Simulation summary

Formula & Symmetry & Theory & Remark & Shear sound speed (polycrystalline) [km s⁻¹] & Debye temperature ΘD from the average sound velocity [K] \\
\hline
Cu2Al4AsPSe4 & C222 & PET-OMat-S (machine-learned potential) & - & 2.821 & 333.8 \\
Cr12Co3Ru & Fm-3 & SevenNet-0 (machine-learned potential) & - & 2.747 & 406.5 \\
ordered Zn0.625Cd0.375Te & P1 & bond-order (force field) & - & 1.238 & 125.0 \\
ordered Al1.5Ga0.5S2Se & Cm & r2SCAN & - & 2.767 & 313.5 \\
ordered Cd0.6Zn0.4Se0.2Te0.1S0.7 & Pm & Stillinger-Weber (force field) & - & 2.632 & 303.1 \\
HfTi3MoIr3 & C2/c & MACE-MPA-0 (machine-learned potential) & - & 2.325 & 310.4 \\
SrPbAl2O6 & Fm-3m & HSE06 & - & 2.919 & 444.9 \\
ordered Ta1.5Nb0.5IrAl3 & P3m1 & PET-OMat-S (machine-learned potential) & - & 2.989 & 396.6 \\
MgHgZn2Te3Se & P1 & PBEsol & - & 1.755 & 190.4 \\
VCo3Ni2 & C2/m & SevenNet-0 (machine-learned potential) & doubtful: it relaxed to a cell whose proportions differ from the given one's by over 8% & 2.515 & 380.4 \\
La2Cu5Au & Amm2 & PET-OMat-S (machine-learned potential) & - & 1.625 & 201.9 \\
ordered Mg0.75Zn0.125Cd0.125Pt & Cmmm & MACE-MPA-0 (machine-learned potential) & - & 2.178 & 288.2 \\
CdHgMg4S4Se2 & Pm & r2SCAN & - & 2.142 & 246.2 \\
Pt4Cu2InGa & I4/mmm & PET-OMat-S (machine-learned potential) & - & 2.083 & 281.4 \\
CoPt3Cu5 & Fmm2 & EAM (force field) & - & 1.840 & 268.5 \\
BaCa2Zn11 & Immm & r2SCAN & - & 2.121 & 264.8 \\
ordered Cd0.75Zn0.25S0.25Te0.25Se0.5 & Amm2 & PBEsol & - & 1.720 & 191.5 \\
Zr3TaW8 & P3m1 & EAM (force field) & - & 2.589 & 327.0 \\
Al5NP4 & Imm2 & GFN1-xTB (tight binding) & - & 4.026 & 495.7 \\
CuHg2GaTeS3 & Cm & SevenNet-0 (machine-learned potential) & - & 1.506 & 172.7 \\
W2Ru2CuNi3 & Fmmm & HSE06 & - & 2.934 & 420.7 \\
Cd2HgZn3Te6 & P31m & Stillinger-Weber (force field) & - & 1.763 & 187.3 \\
Pd2Cu3Ag2 & Cm & EAM (force field) & - & 1.822 & 252.1 \\
Hf6InPb & P-6m2 & PBEsol & - & 1.812 & 218.5 \\
NiPd7Cu2 & Amm2 & EAM (force field) & - & 2.095 & 292.2 \\
Ti5Re2Mo & Pmm2 & r2SCAN & - & 2.819 & 373.0 \\
ordered Hf0.5Zr0.5Nb2Al4 & P4/mmm & SevenNet-0 (machine-learned potential) & - & 2.074 & 267.6 \\
MnPd4Cu4 & I4/mmm & PBEsol & - & 2.502 & 355.1 \\
Co8Li3ZnGe4 & I4/mmm & PET-OMat-S (machine-learned potential) & - & 2.997 & 437.8 \\
Ta2NbVW2Mo2 & Cmcm & PET-MAD-S 1.6 (machine-learned potential) & - & 2.210 & 291.0 \\
Ti3Fe5RuSi3 & Imm2 & r2SCAN & - & 4.741 & 690.6 \\
HfTi3In2Al2 & I4mm & r2SCAN & - & 3.050 & 384.2 \\